DFT results

SiH3Cl precursor or reactant on a fluorinated monoclinic HfO2(-111) surface with 18.3 fluorine atoms per nm² (molecular adsorption, coverage 0.76 nm⁻²) was studied in r²SCAN+rVV10 (remark: not checked against measurements; the surface is metastable, as it has a lower form), where its adsorption energy (negative if bound) equals -0.44 eV.
HNEtMe adsorbed on bare Si(100), with buckled dimers (p(2×2)) (molecular adsorption, coverage 0.85 nm⁻²) was studied in r²SCAN+rVV10 (remark: this method missed its lab check), where its adsorption energy (negative if bound) equals -2.06 eV.
Within ωB97M-V//r²SCAN+rVV10, Ta(NMe2)5 adsorbed on bare β-Ga2O3(010) (molecular adsorption, coverage 0.73 nm⁻²) (remark: not checked against measurements; partly dissociated, with a bond stretched by over 18%; the surface is metastable, as it has a lower form; at best metastable, as a reacted form is lower in r2SCAN+rVV10) is found to have an adsorption energy (negative if bound) of -3.66 eV.
Within RPBE//rev-vdW-DF2, CH3NH2 adsorbed on Ni/Si-terminated NiSi(010) (axes b < a < c) (remark: the same calculation in rev-vdW-DF2 missed its lab check) is found to have an adsorption energy (negative if bound) of -0.75 eV and a formation energy (against CH4(g), NH3(g) and H2(g)) of 0.41 eV.